* freestanding Hf₀.₅Zr₀.₅O₂ membrane with (110) faces and 6 cation layers, derived from the tetragonal P42/nmc polymorph, indices based on a 3.6 × 3.6 × 5.2 Å unit cell, layered Hf/Zr ordering, 2 adsorbed HF per face, 26 Å² surface cell: r2SCAN+rVV10 (remark: not checked against measurements; it may have no barrier to the lower form; only metastable) E_rel with respect to the lowest minimum located for this film 29 meV per cation
* C-type Y₂O₃, (Oᵢ–Oᵢ) defect complex, charge +1, spin 1/2, about C1 symmetry, nucleus: O with 4 Y at 2.27 to 2.32 Å, 2.68 Å from the atom with the most spin: HSE06 isotropic ¹⁷O hyperfine constant A_iso -2.95 MHz, ¹⁷O dipolar hyperfine coupling T (A∥ = a_iso + 2T) -4.86 MHz, e²qQ/h for ¹⁷O -0.79 MHz, quadrupolar asymmetry parameter η_Q 0.61, net spin within the atom's Voronoi cell 0.026 electrons, site-projected net spin of s character (PAW sphere) 0.001 electrons
* Ta₅N₆ in P6₃/mcm, hexagonal, interstitial oxygen diffusion: r2SCAN+rVV10 on rescaled r2SCAN geometries (remark: not checked against measurements; the real crystal is probably full of vacancies, unlike this ideal one; a lower path may have been missed) diffusion barrier along [001] without ZPE correction 2.03 eV, E_m along [001] (incl. r2SCAN ZPE) 1.98 eV
* substitutional Zn on Cu sites at the (112)[11̄0] symmetric tilt grain boundary of θ-phase CuAl₂, one solute per 0.83 nm² of boundary area: RPBE (remark: not checked against measurements; the fracture surfaces are metastable) Rice-Wang ΔW_sep per solute, no solute migration to a better surface site after cleavage (< 0 embrittling) -0.22 eV
* cubic diamond (C), (S_{C}–S_{C}) defect complex, charge 0, C2h but nearly D3d symmetry, atom: one of the defect's two S, with 1 S and 3 C as neighbours: r²SCAN largest eigenvalue of the on-site force-constant matrix (all other atoms held fixed) 119.9 eV/Å², middle eigenvalue of the on-site force-constant matrix with all other atoms held fixed 28.7 eV/Å², on-site force constant along the softest direction (all other atoms fixed) 26.3 eV/Å²
* Sb₂Te₃, recoiling Te atom, tetradymite-type host, struck atom bonded to 3 Sb, 140-atom supercell, 0 K, lattice from r2SCAN+rVV10, kick about 3° from [112̄0], 42° from a neighbour bond, straight-line path 0.2 Å from the Te atom 4.3 Å ahead, one MD trajectory after a 8.29 eV recoil: HSE06 on r2SCAN geometries (remark: not checked against measurements) total formation energy of the relaxed residual defects 2.09 eV
* amorphous In-Ga-Zn-O (In:Ga:Zn = 1:2:1), In atom (neighbours O at 2.16, 2.20, 2.22, 2.23 and 2.26 Å; H at 2.34 Å; nearest metal Zn at 3.14 Å; 1.89 Å from the defect) at an O vacancy holding one H (charge 0; as H on metal; the missing O was bonded to 1 In, 2 Ga and 1 Zn; nearest metals Ga at 1.8 Å, In at 1.9 Å, Zn at 2.6 Å, Ga at 2.6 Å and In at 3.6 Å): HSE06 on r2SCAN geometries (remark: not checked against measurements; a learned potential made the glass; this method's Ga and In couplings were 30 to 70% too small in two measured radicals; the isotropic part lacks core polarization; this form is never the stable one in HSE06) isotropic hyperfine interaction with the indium-115 nucleus 1171 MHz, A_min(¹¹⁵In) (hyperfine principal value of smallest magnitude) 1124 MHz, ¹¹⁵In hyperfine coupling tensor principal component (intermediate in magnitude) 1124 MHz, ¹¹⁵In HFCC (largest-magnitude principal component) 1265 MHz
* amorphous SiO2 of low density, reaction Si-O + H2 → Si-H + H-O of one molecule with one Si-O bond, at one 1.62 Å bond picked as typical, with the attacked Si bonded to 4 O, and the leaving O to 2 Si at an angle of 129° to the bond, at the transition state: r2SCAN+rVV10 (remark: the glass is a bond-switching model) imaginary frequency ν‡ with the rest of the glass network frozen 1056 cm-1, leaving-group distance d(Si–O_lg) at the attacked Si 1.80 Å, internuclear distance r between the target silicon and the molecule's hydrogen atom that attacks it 1.63 Å, distance of the transferred hydrogen from the incoming molecule's attacking hydrogen 1.18 Å, distance between the leaving-group oxygen and the transferring hydrogen 1.10 Å
* zinc-blende GaAs, (As_{Ga}–Be_{Ga}) defect complex, charge +1, atom: Ga with 4 As at 2.44 to 2.51 Å, 4.1 Å from the defect: r2SCAN ΔSCF (remark: such values missed their lab check, which had only other elements; one k-point can split like atoms by about 0.3 eV) Ga 2p binding energy shift with respect to the pristine bulk 0.35 eV, initial-state contribution to the Ga 2p core-level shift relative to the perfect crystal 0.37 eV, screening contribution to the Ga 2p binding-energy shift with respect to the pristine crystal -0.02 eV
* O-enriched TiN(001)/monoclinic HfO₂(010)/TiN(001) heterostructure (O excess of 3.7 nm⁻²), O atom (bonded to 3 Hf at 2.01 to 2.15 Å; 2.7 Å from the defect's centre; 4.3 Å into the monoclinic HfO2(010) from the electrode's outer plane) at N on O's site (2.1 Å into the monoclinic HfO2(010) from the electrode's outer plane) in a stack: PBEsol ΔSCF on r2SCAN geometries (remark: atoms' shifts narrowly missed their lab check; one small model of the interface; the shift's zero is unsure by a few tenths of an eV) ΔE_B(O 1s) with respect to the mean E_B 3 to 5.5 Å from the metal in monoclinic HfO₂(010) without the defect -0.40 eV, initial-state part of the O 1s XPS chemical shift, measured from the mean line position 3–5.5 Å away from the metal in (010)-oriented monoclinic HfO₂ with the defect absent -0.32 eV, core-hole screening contribution to the O 1s BE shift, referenced to the average over sites 3–5.5 Å from the metal in defect-free m-HfO₂(010) -0.08 eV
* the aqueous cleavage of the Ge-O bond of Ge(OH)3-OGe(OH)3 (a cluster model of GeO2) by F⁻, 6 further explicit waters, etchant at 1 mol/L, associative path: B3LYP-D4/C-PCM (remark: this method missed its lab check) free-energy increase ΔG at 25 °C between the two states identified by ωB97M-V as setting the barrier 45.6 kJ/mol
* NH₃ adsorbed on CsCl-type RuSi(110), Ru/Si termination, Si precoverage 10.3 nm⁻², 0.97 nm² surface supercell: r2SCAN+rVV10//rev-vdW-DF2 (remark: the same calculation in rev-vdW-DF2 missed its lab check on clean surfaces) surface binding energy of the adsorbate, E_b (negative if bound) -0.82 eV, ΔΔE_ads vs. clean surface (positive = weaker binding) 0.28 eV